Calculations on a slab of hexagonal wurtzite AlN(0001) in contact on both sides with the B-terminated surface of short-circuited ZrB2(0001) electrodes (8 cation layers, AlB2-type ZrB2 pseudomorphic to the film, single ferroelectric domain, abrupt junctions) with TASK on r2SCAN+rVV10 geometries (remark: the same calculation in HSE06 missed its lab check) yield a φBn at the interface where P points from the electrode into the film of 2.85 eV, an electron Schottky barrier height with polarization pointing toward the interface of 4.40 eV, a hole barrier Φh at the interface with negative bound polarization charge of 3.20 eV and a φBp at the interface where P points from the film into the electrode of 1.66 eV.
Calculations on the reaction [C2F3O2]* + MoO2Cl2 → Cl* + [C2F3O2]MoO2Cl at a full inhibitor layer of CF3COOH (bound by CF3COOH + NH2* → C2O2F3* + NH3; 3.4 per nm²) on amorphous Si3N4 with 4.3 NH2 and 4.3 NH per 100 Å² of surface (A = 1.16 nm², P = 10 Pa) with transition-state theory on optB88-vdW//r2SCAN+rVV10 (remark: not checked against measurements; its edge-sharing tetrahedra may be unusually reactive; one patch of a glass that a learned potential made; the slab has a lower form; with estimated vibrations) yield a log k (base 10, k in s⁻¹) for the surface reaction from the adsorbed state at 400 °C of -2.7.